Simulation summary

Crystal	Case	Theory	Remark	Result
bridged organosilica glass (SiCOH) with 25% CH2 and 75% O bridges (simulated as Si32C16O48H32)	reaction Si-O + NH3 → Si-NH2 + H-O of one molecule with one Si-O bond, attack on Si bonded to 2 O and 2 C, cleaving one typical 1.64 Å bond to O that bridges 2 Si at 131°	r2SCAN+rVV10	the glass is a bond-switching model; rough, as the saddle's unstable mode wasn't resolved	ZPE(TS) − ZPE(free gas) − ZPE(empty glass) 0.06 eV
a-HfSiO4	reaction Hf-O + H2O → Hf-OH + H-O of one molecule with one Hf-O bond, for one representative 2.07 Å Hf–O bond, attacked Hf coordinated by 6 O, leaving O by 3 Hf, at 98° and 138° to the breaking bond	r2SCAN+rVV10	a learned potential made the glass; other bonds change too; the attacked bond doesn't fully break	ZPE(TS) − ZPE(free gas) − ZPE(empty glass) -0.01 eV; ZPE(products) − ZPE(free reactant molecule) − ZPE(empty glass) 0.09 eV
amorphous Al2O3	reaction Al-O + NH3 → Al-NH2 + H-O of one molecule with one Al-O bond, at one 1.91 Å bond picked as typical, with the attacked Al bonded to 5 O, and the leaving O to 4 Al at angles of 91°, 92° and 156° to the bond	r2SCAN+rVV10	a learned potential made the glass; other bonds change too; rough, as the saddle's unstable mode wasn't resolved; the attacked bond doesn't fully break	ZPE(TS) − ZPE(free gas) − ZPE(empty glass) 0.11 eV
amorphous Si42C10O64 cell representing H-free SiOC with 9 at.% C	reaction Si-C + H2 → Si-H + H-C of one molecule with one Si-C bond, local environment of one typical 1.89 Å bond: 2 O and 2 C around the attacked Si, 4 Si around the leaving C, whose remaining bonds make 84°, 103° and 112° with that bond	r2SCAN+rVV10	the glass is a bond-switching model; other bonds change too	ZPE(TS) − ZPE(free gas) − ZPE(empty glass) 0.16 eV
BPSG (Si28B6P4O75 model, Si:B:P = 14:3:2)	reaction B-O + HF → B-F + H-O of one molecule with one B-O bond, at a representative 1.35 Å B–O bond, attacked B coordinated by 3 O, leaving O by 1 B and 1 Si, B–O–Si angle 142°	r2SCAN+rVV10	the glass is a bond-switching model; the highest of 2 saddles	ZPE(TS) − ZPE(free gas) − ZPE(empty glass) -0.02 eV
P-doped silica glass (PSG, atomic P/Si = 1/8, Si32P4O74 supercell)	reaction Si-O + HCl → Si-Cl + H-O of one molecule with one Si-O bond, one typical bond, r = 1.63 Å, θ(Si–O–Si) = 156°, nearest neighbors of attacked Si: 4 O, of leaving O: 2 Si	r2SCAN+rVV10	the glass is a bond-switching model; the highest of 3 saddles; rough, as the saddle's unstable mode wasn't resolved; a higher saddle may lie on the way	ZPE(TS) − ZPE(free gas) − ZPE(empty glass) 0.12 eV
a-InGaZnO4	reaction Zn-O + H2O → Zn-OH + H-O of one molecule with one Zn-O bond, one representative bond of length 1.89 Å between the attacked Zn (bound to 4 O) and the departing O (bound to 2 Ga and 1 Zn, at 114° and 128° to the bond)	r2SCAN+rVV10	a learned potential made the glass; other bonds change too; the attacked bond doesn't fully break	ZPE(TS) − ZPE(free gas) − ZPE(empty glass) 0.08 eV; ZPE(products) − ZPE(free reactant molecule) − ZPE(empty glass) 0.09 eV
hydrogenated amorphous silicon carbonitride (SiCN:H) with 39% H (modelled as Si36N22C28H54)	reaction Si-N + CH3OH → Si-OCH3 + H-N of one molecule with one Si-N bond, at one 1.77 Å bond picked for a low transition state, with the attacked Si bonded to 2 N and 2 C, and the leaving N to 1 H and 2 Si at angles of 116° and 118° to the bond	r2SCAN+rVV10	the glass is a bond-switching model; the attacked bond doesn't fully break	ZPE(TS) − ZPE(free gas) − ZPE(empty glass) -0.03 eV; ZPE(products) − ZPE(free reactant molecule) − ZPE(empty glass) 0.10 eV
Si46N32C26H28 model of a-SiCN:H at 21 at% H	reaction Si-N + NH3 → Si-NH2 + H-N of one molecule with one Si-N bond, at one Si–N bond (1.84 Å) chosen for its low-lying transition state, where the attacked Si has 1 N and 3 C neighbors and the leaving N has 3 Si, at 84° and 132° to the bond	r2SCAN+rVV10	the glass is a bond-switching model; this glass's gap and easiest reactions may be those of defects; rough, as the saddle's unstable mode wasn't resolved	ZPE(TS) − ZPE(free gas) − ZPE(empty glass) 0.14 eV
4H-SiC(0001) surface with one OH group bonded to each topmost Si	reaction O-H* + Ru(EtCp)2 → O-Ru(EtCp)* + EtCpH (Ru(EtCp)2 = bis(ethylcyclopentadienyl)ruthenium), 0.98 nm² supercell	r2SCAN+rVV10	crowded by its periodic images; on the hexagonally stacked one of this polytype's two terraces; the saddle covers only part of the step	zero-point energy correction to the transition-state energy relative to the separated reactants 0.04 eV
organosilicate glass (SiCOH) with two methyl groups to three Si (modelled as Si27C18O45H54)	reaction Si-O + HBr → Si-Br + H-O of one molecule with one Si-O bond, at one 1.64 Å bond picked for a low product, with the attacked Si bonded to 3 O and 1 C, and the leaving O to 2 Si at an angle of 134° to the bond	r2SCAN+rVV10	the glass is a bond-switching model; rough, as the saddle's unstable mode wasn't resolved	ZPE(TS) − ZPE(free gas) − ZPE(empty glass) 0.11 eV
a-SiO2	reaction Si-O + H2O → Si-OH + H-O of one molecule with one Si-O bond, single reaction site picked for a low TS: breaking bond 1.61 Å, first shell of attacked Si 4 O, first shell of leaving O 2 Si, angle at leaving atom 132°	r2SCAN+rVV10	a learned potential made the glass; a higher saddle may lie on the way	ZPE(TS) − ZPE(free gas) − ZPE(empty glass) 0.01 eV
organosilicate glass (SiCOH) with one methyl group to each Si (modelled as Si22C22O33H66)	reaction Si-CH3 + H2 → Si-H + CH4 of one molecule with one Si-CH3 bond, at one 1.84 Å bond picked as typical, with the attacked Si bonded to 3 O and 1 C, and the leaving C to 3 H and 1 Si at angles of 110°, 111° and 113° to the bond	r2SCAN+rVV10	the glass is a bond-switching model; other bonds change too	ZPE(TS) − ZPE(free gas) − ZPE(empty glass) 0.13 eV
hydrogenated amorphous silicon carbide (SiC:H) with 42% H (modelled as Si40C44H60)	reaction Si-Si + H2 → Si-H + H-Si of one molecule with one Si-Si bond, at one 2.41 Å bond picked as typical, with the attacked Si bonded to 3 C and 1 Si, and the leaving Si to 3 C and 1 Si at angles of 100°, 104° and 118° to the bond	r2SCAN+rVV10	the glass is a bond-switching model; other bonds change too; the highest of 4 saddles; the search may have missed a lower form	ZPE(TS) − ZPE(free gas) − ZPE(empty glass) 0.16 eV
clean Si(001)-2x1, rebonded SB-stepped	reaction GeCl2(g) → GeCl2* (addition to dangling bonds; the Ge atom bridges the two sites) at the two atoms of the upper terrace's last dimer (bare Si and bare Si), 4.73 nm² surface cell	r2SCAN+rVV10	other bonds change too; the steps were kept buckled, though a level form with spins is lower in some methods	zero-point energy correction to the transition-state energy relative to the separated reactants 0.02 eV; ZPE correction to the reaction energy, separated reactants → product 0.05 eV
a-Hf2Si2O5N2	reaction Hf-N + NH3 → Hf-NH2 + H-N of one molecule with one Hf-N bond, at one 2.06 Å Hf–N bond selected for a low transition-state energy, attacked Hf coordinated by 3 O and 2 N, leaving N by 4 Hf at 94°, 103° and 136° to that bond	r2SCAN+rVV10	a learned potential made the glass; other bonds change too; the attacked bond doesn't fully break	ZPE(TS) − ZPE(free gas) − ZPE(empty glass) -0.03 eV; ZPE(products) − ZPE(free reactant molecule) − ZPE(empty glass) 0.08 eV